Simulation summary

## Ti3Ni4Ge2Si2 [C2/m], Zn substituting for Ni, 1 in 12
DFT (r2SCAN) results
lattice constant a: 7.369 Å
lattice constant b: 12.35 Å
unit cell dimension c: 3.738 Å
average of the 10 shortest interatomic distances from the doping site: 2.563 Å
ΔV$_{atom}$/V$_{atom}$: 1.094 %

## CoPt3Se8 [R-3m], sheet, 2 layers
SG4 results
density of electronic states g(E) within roughly 0.2 eV on either side of the Fermi level: 0.527 states/eV per atom

## Nb5Sn [C2/m], Al substituting for Sn, 1 in 4
DFT (r2SCAN) results
density of electronic states g(E) within roughly 0.4 eV on either side of the Fermi level: 0.822 states/eV per atom

## Hf$_{3}$Ti$_{4}$N$_{7}$ (hafnium titanium nitride) [R-3m]
HISS results
density of electronic states g(E) within roughly 0.4 eV on either side of the Fermi level: 0.285 states/eV per atom

## Y4N3 [R-3m], (11-20) surface, 8.6 Å film
DFT (r2SCAN) results
work function Φ: 2.89 eV

## TlHClBr [Cm]
DFT (PBEsol) results
effective mass of electrons: 0.65 m0

## Fe$_{5}$Ir intermetallic [Cmmm], (010)-oriented surface, slab thickness = 8.6 Å
hybrid DFT (HSE06) results
remark: doubtful
spin polarization P close to the Fermi level: -25.33 %

## V7Rh [Im-3m]
HSEsol results
density of electronic states g(E) within roughly 0.4 eV on either side of the Fermi level: 0.896 states/eV per atom

## CoPdNi$_{2}$ intermetallic [R3m]
PET-OMat-S (machine-learned potential) results
K$_{0}$: 188 GPa

## TiAl$_{5}$ intermetallic [C2/m], (100)-oriented surface, slab thickness = 11.7 Å
v2-sregTM results
work function Φ: 4.06 eV

## MgAgCl$_{3}$ (magnesium silver chloride) [P-31m], (10-10)-oriented surface, slab thickness = 17.0 Å
hybrid DFT (HSE06) results
calculated direct band gap: 4.584 eV

## NiAu$_{4}$Zn$_{3}$ intermetallic [P4/mmm], neutral point defect Vac$_{Au}$ (next to 6 Au and 8 Zn), 32-atom cell, μ$_{i}$ = μ$_{i}$(pure element)
hybrid DFT (HSE06) results
remark: doubtful: it includes the strain energy of another functional's geometry
formation energy E$_{f}$: 0.62 eV

## Mg$_{4}$AgGa$_{5}$ intermetallic [P4/mmm], (101)-oriented surface, slab thickness = 8.9 Å
hybrid DFT (HSE06) results
remark: doubtful: it includes the strain energy of another functional's geometry
specific surface energy: 0.79 J/m²

## HfTeH$_{2}$ [R3m]
SevenNet-l3i5 (machine-learned potential) results
formation energy: -0.36 eV atom⁻¹

## Ta$_{2}$MoFe intermetallic [Fm-3m]
DFT (PBEsol) results
remark: without LO-TO splitting
highest optical phonon frequency at Γ: 263 cm^-1

## Sc$_{2}$PdSi$_{2}$ (scandium palladium silicide) [P4/mbm]
DFT (r2SCAN) results
density of electronic states g(E) within roughly 0.2 eV on either side of the Fermi level: 0.518 states/eV per atom

## La$_{2}$Pd$_{5}$Pt$_{3}$Al$_{6}$ intermetallic [Pm]
mBEEF results
density of electronic states g(E) within roughly 0.4 eV on either side of the Fermi level: 0.438 states/eV per atom

## Pt$_{12}$Pd$_{3}$Ga intermetallic [P4/mmm], neutral point defect Vac$_{Pt}$ (site 2 of 5), 32-atom cell, μ$_{i}$ = μ$_{i}$(pure element)
DFT (r2SCAN) results
formation energy E$_{f}$: 0.49 eV

## CaPtZn$_{3}$ intermetallic [Cmcm], (110)-oriented surface, slab thickness = 15.4 Å
PET-OMAD-S (machine-learned potential) results
specific surface energy: 0.95 J/m²

## Ag3BiSe4 [I-42m], Mg substituting for Ag (site 1 of 2), 1 in 12
DFT (PBEsol) results
density of electronic states g(E) within roughly 0.4 eV on either side of the Fermi level: 0.546 states/eV per atom

## Ni$_{3}$CuO (nickel copper oxide) [Pm-3m], point defect Ag$_{Cu}$, on 1 of 8 sublattice sites
r2SCAN+rVV10 results
density of electronic states g(E) within roughly 0.4 eV on either side of the Fermi level: 1.013 states/eV per atom

## TaTi$_{7}$N$_{4}$ (tantalum titanium nitride) [C2/m], distant pair
DFT (PBEsol) results
remark: doubtful
pair interaction energy E$_{int}$ (negative values indicate attraction): 0.061 eV

## CdZnSe2 [Pmn21]
Stillinger-Weber (force field) results
cell volume per atom: 25.1 Å³/atom

## K2AuCoO4 [Amm2], (010) surface, 4.4 Å film
r2SCAN+rVV10 results
net magnetization: 0.25 μB/atom

## TiHfZrTaSe$_{8}$ [P2/m]
PET-OMAD-S (machine-learned potential) results
remark: doubtful: it includes the strain energy of another functional's geometry
formation energy: -1.14 eV atom⁻¹

## Cs2PtF4Cl2 [I4/mmm]
N12 results
effective mass of electrons: 1.35 m0

## PtTe (platinum telluride) [R-3m], point defect Cl$_{Te}$, on 1 of 14 sublattice sites
HSE06+D3(BJ) results
density of electronic states g(E) within roughly 0.4 eV on either side of the Fermi level: 0.340 states/eV per atom

## BaMnCoP$_{2}$ (barium manganese cobalt phosphide) [I-4m2], (100)-oriented surface, slab thickness = 7.6 Å
PBEsol+DMFT results
calculated E$_{g}$: 0.00 eV

## IrGaGe2 [Cmcm], (110) surface, 10.7 Å film
WC results
density of electronic states g(E) within roughly 0.2 eV on either side of the Fermi level: 0.300 states/eV per atom

## VW$_{4}$CN$_{4}$ [P3m1], point defect P$_{N}$ (site 4 of 4), on 1 of 16 sublattice sites
DFT (r2SCAN) results
energy of substitution: 1.33 eV

## Mo$_{2}$CoB$_{2}$ (molybdenum cobalt boride) [Immm], (100)-oriented surface, slab thickness = 7.9 Å
DFT-LDA results
remark: doubtful: the cells may differ in a second way, such as a distortion that only some of them made, so their differences needn't come from the stated change
work function Φ: 4.59 eV

## BaYCo$_{4}$P$_{4}$ (barium yttrium cobalt phosphide) [P4/mmm]
DFT (r2SCAN) results
remark: without LO-TO splitting
highest optical phonon frequency at Γ: 375 cm^-1